Simulation summary

crystal; space group; system; theory; calculated electronic band gap [eV]
GaAl5SbAs5; P3m1; -3% (0001) biaxial strain; TASK; 1.02
YAl3O6; R-3; -; HSE06; 6.86